Simulation summary

## β-Si3N4(0001) with surface densities of 6.0 NH2/nm² and 6.0 NH/nm², etch step (*N)2(*NH)Si(NH2) + HF(g) + H2O(g) → (*N)(*NH)SiF(NH2) + *NH + H2O(g) (HF breaking the Si-N back bond (to *N), with H2O as the proton's relay), 1.50 nm² cell
transition-state theory on r2SCAN+rVV10 results
remark: this method missed its lab check on barriers
log10(k/s⁻¹) from the adsorbed state at 25 °C: -27.8
log10(k/s⁻¹) from the adsorbed state at 250 °C: -10.4
log10(k/s⁻¹) from the adsorbed state at 600 °C: -1.1

## Si(100)-(2×1):H (one H per dimer atom), reaction Si-H* + AlMe3 → Si-Me* + AlHMe2 (ligand's swap with surface hydrogen), 1.18 nm² cell
transition-state theory on rev-vdW-DF2//r2SCAN+rVV10 results
remark: not checked against measurements
log10(k/s⁻¹) from the adsorbed state at 300 °C: 3.7
log10(k/s⁻¹) from the adsorbed state at 400 °C: 4.9